r²SCAN+rVV10 gives Pb$_{2}$Te$_{3}$(001) surface [C2/c] an E$_{surf}$ of 0.36 J m-2. r²SCAN gives LaAgOSe(102) surface [P4/nmm] an E$_{surf}$ of 0.63 J m-2. r²SCAN+rVV10 predicts that CaBeI$_{4}$(100) surface [P2$_{1}$/c] (remark: perhaps lowered by a distortion) has an E$_{surf}$ of 0.16 J m-2. r²SCAN predicts that Sc$_{2}$Ti$_{19}$Al$_{39}$(010) surface [Pmmm] has an E$_{surf}$ of 1.85 J m-2. r²SCAN predicts that mullite-type Bi$_{2}$Fe$_{4}$O$_{9}$(111) surface has an E$_{surf}$ of 0.97 J m-2. r²SCAN predicts that the (010) surface of Co2FeN3 [Imm2] has an E$_{surf}$ of 1.39 J m-2. r²SCAN predicts that AuSc$_{31}$Se$_{32}$S$_{16}$(100) surface [C2/m] has an E$_{surf}$ of 1.18 J m-2. r²SCAN+rVV10 predicts that CaGa$_{15}$Sb$_{15}$Te(11-20) surface [R3m] has an E$_{surf}$ of 0.59 J m-2. r²SCAN+rVV10 predicts that silicon ditelluride(131) surface [Fdd2] (remark: perhaps lowered by a distortion) has an E$_{surf}$ of 0.36 J m-2. r²SCAN+U+rVV10 predicts that Ba$_{16}$SrV$_{7}$I$_{48}$(100) surface [P-1] has an E$_{surf}$ of 0.29 J m-2. r²SCAN gives the (110) face of CaSc$_{7}$V$_{7}$O$_{28}$(SO$_{4}$) [I222] an E$_{surf}$ of 0.63 J m-2. r²SCAN predicts that the (0001) surface of LuZr2TaPbC3 [P-6m2] has an E$_{surf}$ of 1.46 J m-2. r²SCAN gives Sc$_{3}$Pt(30-31) surface [P6$_{3}$/mmc] (remark: perhaps lowered by a distortion) an E$_{surf}$ of 1.28 J m-2. r²SCAN+rVV10 predicts that uranyl sulfate(100) surface [P2$_{1}$/c] has an E$_{surf}$ of 0.53 J m-2. r²SCAN gives MgPt$_{2}$Sn$_{3}$(111) surface [P4$_{2}$/mcm] an E$_{surf}$ of 0.74 J m-2. r²SCAN gives the (151) surface of Ti2NbAl3 [Cmmm] an E$_{surf}$ of 2.01 J m-2.